Computed values

r²SCAN+rVV10 run on bare Pd(111), surface Pd atom (bonded to 9 Pd, and to N of the adsorbate; 0.2 Å above the adsorbate-free surface's top heavy atom) beside reacted NF3 (split into F2N (on Pd) and F (on Pd)), coverage 0.95 per nm² (remark: other products may be lower) finished: smallest bonded Pd–Pd distance = 2.72 angstrom, largest bonded Pd–Pd distance = 2.85 angstrom, Pd–N bond length to the adsorbate = 1.96 angstrom
HISS run on O vacancy near the interface between amorphous HfO2 and monolayer WS2, HfO2 on top, 3.2 Å into the amorphous HfO2 from interface 1, total charge 0, reaction: among the atoms of the O vacancy + H2, a step that breaks Hf-H and forms Hf-H (remark: one path at one site in one model; the start was held apart, and is no minimum; not checked against measurements) finished: IS energy referenced to the separated reactants, neutral site and gas-phase H2 = -0.26 eV
GGA-PBEsol run on zincblende ZnS(110) surface with one H2S adsorbed per surface Zn atom and 1/3 of the molecules dissociated to SH + H, band of the rock of CH3 bonded to Si (mixed with the antisymmetric Si-C stretch of CH3 bonded to Si; the 3rd highest in wavenumber of 3 such; 2 modes per cell) at the reacting site after the step S-H* + SiMe3(NMe2) → S-SiMe3* + HNMe2, 1.2 nm² cell (remark: not checked against measurements; the product may have lower forms; rough, from few k-points) finished: in-plane IR intensity per cell (x + y) = 4.7 km/mol
PBEsol on r²SCAN+rVV10 geometries run on a shorted capacitor of tetragonal (P4mm) KNbO3 (001) between Pt(001) electrodes, 16 cation planes thick, ending in NbO2 below and KO above, fcc Pt strained to fit the film, abrupt single-domain model, polarized toward the top interface (remark: not checked against measurements; a band edge is near the Fermi level in r2SCAN+rVV10, so carriers may spill into the film) finished: out-of-plane electric field in the film (negative when opposite to the polarization) = -0.1 MV/cm
r²SCAN with semicore states run on amorphous Ga-Zn mixed oxide with a molar Ga-to-Zn ratio of 1:5, O atom (bonded to 1 Ga and 3 Zn at 1.88 to 2.08 Å) (the lower in coupling of 2 such), defect-free, quenched sample 5 (remark: such values missed their lab check; a learned potential made the glass) finished: nuclear quadrupole coupling constant C_Q of ¹⁷O = -2.42 MHz
rev-vdW-DF2 run on bilayer of α-In2Se3-type Al2Te3 (fourfold side up) on α-In2Se3-type Al2Te3 (fourfold side down) in AbBcA BcAaB stacking, sites lettered from the bottom, anions in capitals (remark: not checked against measurements) finished: rigid-layer shear mode frequency = 13.7 1/cm, interlayer breathing mode of rigid layers = 21.1 1/cm
r²SCAN on HSE06 geometries run on zinc-blende GeSi, vanadium substituting for Si, an ordered alloy, charge -1, spin 1, about Td symmetry, nucleus: V with 4 Ge at 2.47 Å, part of the defect and with the most spin (remark: not checked against measurements) finished: ⁵¹V quadrupolar coupling constant = 0.00 MHz
r²SCAN+rVV10 with PBEsol's Born charges and ε∞ run on perovskite-phase SrTiO3 with 1 bismuth and 1 sodium co-substituted for strontium in every 8 formula units, lowest arrangement found, stress-free, space group P1, pseudocubic axes a ≤ b ≤ c, single domain at 0 K and fixed strain (remark: this method missed its lab check; a very soft mode makes the permittivity uncertain along one axis; functionals disagree over twofold along one direction; functionals give different space groups; the cell is polar, so this may be a frozen ferroelectric's response; its force constants are noisier than usual; omits the quantum motion that keeps real SrTiO3 non-polar) finished: static relative permittivity εr (lowest principal value) = 50.6, intermediate principal value of the static permittivity tensor = 199, max. principal static k-value = 850
ωB97M-V//ωB97X-D3(BJ) run on InHCl2···GeH3Cl product complex formed by gas-phase ligand exchange between InCl3 and GeH4, singlet (remark: not checked against measurements) finished: enthalpy at 298 K with respect to the infinitely separated reactants = -28.0 kJ/mol
DD-r²SCAN run on HfZrO4 (Pc), La on Zr's site next to interstitial H, an ordered alloy, in its lowest form at each charge (remark: not checked against measurements) finished: relaxation volume in charge state 0 = 14.3 Å^3, dE_f/dε for biaxial strain in the (001) plane, tension positive, q = 0 = -290 meV/%, strain coefficient of the formation energy for uniaxial stress along [100], tension positive, charge state q = 0 = -84 meV/%
HSE run on h-boron nitride (P63/mmc), O_{N}–C_{N} pair, at the measured lattice, charge +1, spin 1/2, about Cs symmetry, nucleus: O with 3 B at 1.47 to 1.50 Å, part of the defect, 2.54 Å from the atom with the most spin finished: smallest-magnitude principal value of the ¹⁷O hyperfine tensor = 0.92 MHz, principal component of A(¹⁷O) with the second-largest magnitude = -1.79 MHz, oxygen-17 hyperfine interaction tensor eigenvalue farthest from zero = 1.89 MHz, core-polarization contribution to the ¹⁷O isotropic hyperfine coupling constant = 0.93 MHz
r²SCAN+rVV10 run on Ge4SSe3 (P-1), point defect Sn_{S}, an ordered alloy finished: shortest Sn–Ge bond length, q = +4 = 2.71 angstrom, tin displacement from the lattice site in the +4 charge state = 1.74 angstrom, shortest Sn–Ge bond length, q = +2 = 2.67 angstrom, tin displacement from the lattice site in the +2 charge state = 0.64 angstrom, shortest Sn–Ge bond length, q = 0 = 2.68 angstrom, tin displacement from the lattice site in the 0 charge state = 0.15 angstrom